First-principles data

* Sc2MgO (P63/mmc), (10-10) surface: r²SCAN+rVV10 surface formation energy 1.25 J/m²
* Hf8O15 (P1), no spin: r2SCAN mass per unit volume 10.07 g/cm³, cohesive energy of the solid 7.74 eV/atom
* Ba2MgO3 (C2/c): G0W0 with the Bethe-Salpeter equation (from r²SCAN) theoretical optical gap E_opt from G_0W_0 plus the Bethe-Salpeter equation 5.13 eV, lowest direct excitonic transition energy from G₀W₀ and the Bethe–Salpeter equation 5.13 eV, theoretical binding energy of the exciton associated with the optical gap 0.64 eV
* Y15CrO16(O2)8 (Cm): HSE06 theoretical band-gap energy 4.39 eV
* VBO4 (I-4), (100) surface: the study of adsorption in HSE06 (starting from r²SCAN's structures) energy of adsorption of OH from the Heyd–Scuseria–Ernzerhof (HSE06) functional 2.50 eV
* Hf2InN (P6_3/mmc), (0001) surface: RPA, on RPBE's structures adsorption energy of CO in the random phase approximation -2.16 eV
* BiRuSb14Te24 (Cm): r²SCAN+rVV10 bulk elastic modulus 32 GPa
* Mo2AlC MAX phase: PBEsol mass per unit volume 7.36 g/cm³, energy relative to competing phases 37 meV per atom, N(EF) 0.45 per eV per atom